1. InZnY2 (Fm-3m, cubic): vdW-DF-cx density of states within about 0.2 eV of the Fermi level 0.745 states/eV per atom, mean Fermi velocity 3.159 10⁵ m/s
2. AuKCs2F6 (Fm-3m, cubic): HSEsol (remark: doubtful: a missing or small moment may come from starting with too little spin, or none) density of states within about 0.2 eV of the Fermi level 1.021 states/eV per atom
3. Zn2Ni2Ge (P-3m1, trigonal): AM05 (remark: doubtful: the average over energy may be far from the value at the Fermi level itself, and can even change the other way) density of states within about 0.2 eV of the Fermi level 0.438 states/eV per atom
4. IrBa2O4 (I4/mmm, tetragonal), +0.5% biaxial strain in the (110) plane: HSE12+SOC density of states within about 0.2 eV of the Fermi level 0.162 states/eV per atom, energy relative to the unstrained cell 0.524 meV/atom, mean in-plane stress, positive in tension 1.076 GPa
5. InAgTe2 (R3m, rhombohedral): HSE06 density of states within about 0.2 eV of the Fermi level 0.059 states/eV per atom
6. NbPd2 (Immm): HSE06 density of states within about 0.2 eV of the Fermi level 0.482 states/eV per atom, mean Fermi velocity 6.770 10⁵ m/s
7. Nb4InGa (C2/m): HSE06 density of states within about 0.2 eV of the Fermi level 0.553 states/eV per atom
8. InPtRhHf (I-4m2, tetragonal): r2SCAN+SOC density of states within about 0.2 eV of the Fermi level 0.237 states/eV per atom, mean Fermi velocity 3.493 10⁵ m/s